Calculated properties

Crystal & Space group & System & Functional & e²qQ/h for ⁶⁹Ga [MHz] & net unpaired spin inside the atomic Voronoi polyhedron [electrons] \\
\hline
wurtzite GaN & P63mc & As on N's site next to Mg on Ga's site, charge 0, spin 1/2, about C3v symmetry, nucleus: Ga with 4 N at 1.93 to 2.00 Å, 4.88 Å from the atom with the most spin, mean of 3 alike & DD-PBE0 on HSE06 geometries & 11.7 & 0.004 \\